{"compound": "Y2AgAu3 intermetallic", "space_group": "P-3m1", "method": "r2SCAN", "plasma frequency [eV]": 4.08, "rms Fermi velocity [×10⁵ m/s]": 5.07, "resistivity times mean free path [×10⁻¹⁶ Ω m²]": 16.9, "lowest plasma frequency [eV]": 3.94, "highest plasma frequency [eV]": 4.15, "resistivity times mean free path along best axis [×10⁻¹⁶ Ω m²]": 15.6}
{"compound": "Y11Ag4In9 intermetallic", "space_group": "Cmmm", "method": "r2SCAN", "plasma frequency [eV]": 2.46, "rms Fermi velocity [×10⁵ m/s]": 3.08, "resistivity times mean free path [×10⁻¹⁶ Ω m²]": 28.2, "lowest plasma frequency [eV]": 1.55, "highest plasma frequency [eV]": 3.51, "resistivity times mean free path along best axis [×10⁻¹⁶ Ω m²]": 14.7}
{"compound": "Hf3Rh2Al3", "space_group": "P-62m", "method": "r2SCAN", "plasma frequency [eV]": 3.90, "rms Fermi velocity [×10⁵ m/s]": 5.19, "resistivity times mean free path [×10⁻¹⁶ Ω m²]": 18.1, "lowest plasma frequency [eV]": 2.88, "highest plasma frequency [eV]": 5.39, "resistivity times mean free path along best axis [×10⁻¹⁶ Ω m²]": 10.4}
{"compound": "Na3Mn2PuSe6", "space_group": "C2/m", "method": "r2SCAN", "plasma frequency [eV]": 0.94, "rms Fermi velocity [×10⁵ m/s]": 1.75, "resistivity times mean free path [×10⁻¹⁶ Ω m²]": 105, "lowest plasma frequency [eV]": 0.56, "highest plasma frequency [eV]": 1.20, "resistivity times mean free path along best axis [×10⁻¹⁶ Ω m²]": 72.4}
{"compound": "calcium indium arsenide (CaIn2As)", "space_group": "Amm2", "method": "r2SCAN+rVV10", "plasma frequency [eV]": 4.92, "rms Fermi velocity [×10⁵ m/s]": 8.20, "resistivity times mean free path [×10⁻¹⁶ Ω m²]": 18.0, "lowest plasma frequency [eV]": 3.39, "highest plasma frequency [eV]": 5.72, "resistivity times mean free path along best axis [×10⁻¹⁶ Ω m²]": 14.7}
{"compound": "bismuth chromium oxide (BiCrO4)", "space_group": "P2/c", "method": "r2SCAN+U+rVV10", "plasma frequency [eV]": 0.61, "rms Fermi velocity [×10⁵ m/s]": 1.80, "resistivity times mean free path [×10⁻¹⁶ Ω m²]": 257, "lowest plasma frequency [eV]": 0.08, "highest plasma frequency [eV]": 1.00, "resistivity times mean free path along best axis [×10⁻¹⁶ Ω m²]": 103}
{"compound": "LaCoGa4 intermetallic", "space_group": "Pmma", "method": "r2SCAN", "plasma frequency [eV]": 2.22, "rms Fermi velocity [×10⁵ m/s]": 3.80, "resistivity times mean free path [×10⁻¹⁶ Ω m²]": 41.8, "lowest plasma frequency [eV]": 1.84, "highest plasma frequency [eV]": 2.61, "resistivity times mean free path along best axis [×10⁻¹⁶ Ω m²]": 29.2}
{"compound": "CaY5 intermetallic", "space_group": "Cm", "method": "r2SCAN", "plasma frequency [eV]": 1.78, "rms Fermi velocity [×10⁵ m/s]": 2.22, "resistivity times mean free path [×10⁻¹⁶ Ω m²]": 36.7, "lowest plasma frequency [eV]": 0.87, "highest plasma frequency [eV]": 2.29, "resistivity times mean free path along best axis [×10⁻¹⁶ Ω m²]": 23.1}
{"compound": "Ag4Se2F", "space_group": "Cmcm", "method": "r2SCAN", "plasma frequency [eV]": 3.03, "rms Fermi velocity [×10⁵ m/s]": 5.57, "resistivity times mean free path [×10⁻¹⁶ Ω m²]": 32.6, "lowest plasma frequency [eV]": 0.62, "highest plasma frequency [eV]": 5.01, "resistivity times mean free path along best axis [×10⁻¹⁶ Ω m²]": 12.2}
{"compound": "CaSc4Sb5", "space_group": "Immm", "method": "r2SCAN+rVV10", "plasma frequency [eV]": 2.68, "rms Fermi velocity [×10⁵ m/s]": 5.61, "resistivity times mean free path [×10⁻¹⁶ Ω m²]": 40.7, "lowest plasma frequency [eV]": 1.94, "highest plasma frequency [eV]": 3.06, "resistivity times mean free path along best axis [×10⁻¹⁶ Ω m²]": 31.8}
{"compound": "platinum boride (Pt4B)", "space_group": "Ccce", "method": "r2SCAN", "plasma frequency [eV]": 6.03, "rms Fermi velocity [×10⁵ m/s]": 7.11, "resistivity times mean free path [×10⁻¹⁶ Ω m²]": 10.2, "lowest plasma frequency [eV]": 5.79, "highest plasma frequency [eV]": 6.17, "resistivity times mean free path along best axis [×10⁻¹⁶ Ω m²]": 9.79}
{"compound": "La12Co6Zn intermetallic", "space_group": "Im-3", "method": "r2SCAN", "plasma frequency [eV]": 1.94, "rms Fermi velocity [×10⁵ m/s]": 2.14, "resistivity times mean free path [×10⁻¹⁶ Ω m²]": 31.4, "spin polarisation of current [%]": 1}
{"compound": "Zr2Au3Al intermetallic", "space_group": "Fmmm", "method": "r2SCAN", "plasma frequency [eV]": 4.63, "rms Fermi velocity [×10⁵ m/s]": 5.38, "resistivity times mean free path [×10⁻¹⁶ Ω m²]": 12.9, "lowest plasma frequency [eV]": 2.76, "highest plasma frequency [eV]": 6.96, "resistivity times mean free path along best axis [×10⁻¹⁶ Ω m²]": 6.01}
{"compound": "Ca4CuAg3", "space_group": "Pmm2", "method": "r2SCAN", "plasma frequency [eV]": 4.75, "rms Fermi velocity [×10⁵ m/s]": 6.10, "resistivity times mean free path [×10⁻¹⁶ Ω m²]": 14.8, "lowest plasma frequency [eV]": 4.06, "highest plasma frequency [eV]": 5.70, "resistivity times mean free path along best axis [×10⁻¹⁶ Ω m²]": 10.7}
{"compound": "Ca2MgPd3Ga4 intermetallic", "space_group": "P-4m2", "method": "r2SCAN", "plasma frequency [eV]": 5.36, "rms Fermi velocity [×10⁵ m/s]": 6.58, "resistivity times mean free path [×10⁻¹⁶ Ω m²]": 11.6, "lowest plasma frequency [eV]": 3.54, "highest plasma frequency [eV]": 6.07, "resistivity times mean free path along best axis [×10⁻¹⁶ Ω m²]": 9.08}
{"compound": "CrNiIr6", "space_group": "P4/mmm", "method": "r2SCAN", "plasma frequency [eV]": 6.45, "rms Fermi velocity [×10⁵ m/s]": 5.20, "resistivity times mean free path [×10⁻¹⁶ Ω m²]": 6.68, "lowest plasma frequency [eV]": 6.13, "highest plasma frequency [eV]": 6.61, "resistivity times mean free path along best axis [×10⁻¹⁶ Ω m²]": 6.48}